Simulation summary

r²SCAN run on W-Mo-Al compound W3MoAl8 [C222] finished: r.m.s. velocity on the Fermi surface = 4.06 10⁵ m/s, intraband plasma frequency for a-axis polarisation = 3.48 eV, b-axis plasma energy ħω_p = 3.55 eV, unscreened plasma frequency along c = 3.22 eV
r²SCAN run on Ta3VNi2 [Fmm2] finished: r.m.s. velocity on the Fermi surface = 2.21 10⁵ m/s, intraband plasma frequency for a-axis polarisation = 3.48 eV, b-axis plasma energy ħω_p = 2.33 eV, unscreened plasma frequency along c = 2.79 eV
r²SCAN run on MnNi2 [I41/amd] finished: r.m.s. velocity on the Fermi surface = 4.81 10⁵ m/s, intraband plasma frequency for a-axis polarisation = 5.30 eV, b-axis plasma energy ħω_p = 5.30 eV, unscreened plasma frequency along c = 4.82 eV
r²SCAN run on nickel silicide (Ni8Si) [I4/mmm] finished: r.m.s. velocity on the Fermi surface = 3.86 10⁵ m/s, intraband plasma frequency for a-axis polarisation = 5.36 eV, b-axis plasma energy ħω_p = 5.36 eV, unscreened plasma frequency along c = 5.58 eV
r²SCAN run on Ir-Ti-Al compound Ir2TiAl [I4/mmm] finished: r.m.s. velocity on the Fermi surface = 3.60 10⁵ m/s, intraband plasma frequency for a-axis polarisation = 4.46 eV, b-axis plasma energy ħω_p = 4.46 eV, unscreened plasma frequency along c = 1.69 eV
r²SCAN run on molybdenum aluminum silicide (MoAlSi) [Fdd2] finished: r.m.s. velocity on the Fermi surface = 2.89 10⁵ m/s, intraband plasma frequency for a-axis polarisation = 2.45 eV, b-axis plasma energy ħω_p = 1.67 eV, unscreened plasma frequency along c = 2.32 eV
r²SCAN run on Mn-Al compound MnAl [Pnma] finished: r.m.s. velocity on the Fermi surface = 5.27 10⁵ m/s, intraband plasma frequency for a-axis polarisation = 3.87 eV, b-axis plasma energy ħω_p = 5.72 eV, unscreened plasma frequency along c = 4.31 eV
r²SCAN run on Ta-Re-Al compound Ta2ReAl3 [P6_3/mmc] finished: r.m.s. velocity on the Fermi surface = 3.63 10⁵ m/s, intraband plasma frequency for a-axis polarisation = 2.70 eV, b-axis plasma energy ħω_p = 2.70 eV, unscreened plasma frequency along c = 2.45 eV